PdAu2Sn2Sb2 (space group C2/m) | DFT-PBEsol | ΔEf: -0.3 eV/atom
MgIn2S2Te2 (space group C2) | DFT-r2SCAN | ΔEf: -0.8 eV/atom
HfNbNiSi2 (space group C2/m) | OFR2 (remark: doubtful: it includes the strain energy of another functional's geometry) | ΔEf: -0.8 eV/atom
AlInV2O8 (space group C2/m) | DFT-HSE06 (remark: doubtful: it includes the strain energy of another functional's geometry) | ΔEf: -2.4 eV/atom
ZnHg2Te3 (space group Cmc21) | DFT-r2SCAN | ΔEf: -0.3 eV/atom
ScU3Re8 (space group P3m1) | MACE-MPA-0 (machine-learned potential) | ΔEf: 0.0 eV/atom
Sc3Zn4Si2 (space group P-62m) | DFT-HSE06 | ΔEf: -0.6 eV/atom
MgHg3Te4 (space group R3m) | PBEsol+D3(BJ) (remark: doubtful: it includes the strain energy of another functional's geometry) | ΔEf: -0.2 eV/atom